crystal; case; theory; remark; result
ZnO (P63mc) with Si on 2.78% of the Zn sites (1.2×10²¹ cm⁻³); periodic array of neutral dopants, at the undoped r2SCAN lattice, no spin-orbit coupling; TASK on r2SCAN geometries; the same calculation in HSE06 missed its lab check; "m_opt,∥c (undoped host, RBA, matched electron concentration) 0.528 m_0; Drude effective mass transverse to the c axis of the dopant-free host with the same number of electrons in rigid bands 0.550 m_0"
reaction Mo((CH3)3CN)2Cl2(g) + 2/3 NH3(g) → Mo(s) + 2 CH3C(CH2)CH3(g) + H2(g) + 4/3 N2(g) + 2 HCl(g); -; RPBE//rev-vdW-DF2; this method missed its lab check, putting depositions too far uphill; "reaction energy (electronic) 2.66 eV; free energy change of the reaction at 200 °C, 1 bar of each gas -1.17 eV; free energy change of the reaction at 300 °C, 1 bar of each gas -1.84 eV; free energy change of the reaction at 400 °C, 1 bar of each gas -2.51 eV"